orthorhombic CdAsP (space group I2_12_12_1, no. 24) / r²SCAN / ρ: 5.06 g/cm3 / decomposition energy (negative if stable): 30 meV per atom / cohesive energy Ec: 2.59 eV atom⁻¹
orthorhombic GdNiSi2 (space group Cmcm, no. 63) / r²SCAN / ρ: 6.90 g/cm3 / decomposition energy (negative if stable): -33 meV per atom / cohesive energy Ec: 5.35 eV atom⁻¹ / DOS at EF: 0.35 per eV per atom
beta1-trinickel silicide / r²SCAN / ρ: 8.15 g/cm3 / decomposition energy (negative if stable): -19 meV per atom / cohesive energy Ec: 5.09 eV atom⁻¹ / DOS at EF: 0.51 per eV per atom [lab value: density 7.857 g/cm³ (X-ray)]
cubic Sb4SiSe8 (space group F-43m, no. 216) / r2SCAN+rVV10 / ρ: 5.09 g/cm3 / decomposition energy (negative if stable): 39 meV per atom / cohesive energy Ec: 3.19 eV atom⁻¹
orthorhombic Sc6SbSe4 (space group Cmcm, no. 63) / r²SCAN / ρ: 4.98 g/cm3 / decomposition energy (negative if stable): 43 meV per atom / cohesive energy Ec: 4.88 eV atom⁻¹ / DOS at EF: 0.61 per eV per atom
monoclinic Bi2O2(SO4) (space group C2/c, no. 15) / r²SCAN / ρ: 7.68 g/cm3 / decomposition energy (negative if stable): -44 meV per atom / cohesive energy Ec: 4.21 eV atom⁻¹
MgZn3Te4 (space group I-42m) / r2SCAN+rVV10 / ρ: 5.15 g/cm3 / decomposition energy (negative if stable): 13 meV per atom / cohesive energy Ec: 2.74 eV atom⁻¹
rhombohedral Sr2LaIrO6 (space group R-3, no. 148) / r²SCAN / ρ: 6.75 g/cm3 / decomposition energy (negative if stable): 40 meV per atom / cohesive energy Ec: 5.67 eV atom⁻¹ / DOS at EF: 0.17 per eV per atom
orthorhombic PuRhB4 (space group Cmmm, no. 65) / r²SCAN / ρ: 10.48 g/cm3 / decomposition energy (negative if stable): 16 meV per atom / cohesive energy Ec: 6.16 eV atom⁻¹ / DOS at EF: 0.28 per eV per atom
orthorhombic BaPd2In (space group Pnma, no. 62) / r²SCAN / ρ: 7.85 g/cm3 / decomposition energy (negative if stable): 43 meV per atom / cohesive energy Ec: 3.81 eV atom⁻¹ / DOS at EF: 0.44 per eV per atom
tetragonal Ba5Sb3H (space group I4/mcm, no. 140) / r²SCAN / ρ: 5.03 g/cm3 / decomposition energy (negative if stable): 9 meV per atom / cohesive energy Ec: 3.45 eV atom⁻¹
hexagonal TiNiGa (space group P-62m, no. 189) / r²SCAN / ρ: 7.17 g/cm3 / decomposition energy (negative if stable): -36 meV per atom / cohesive energy Ec: 4.63 eV atom⁻¹ / DOS at EF: 0.49 per eV per atom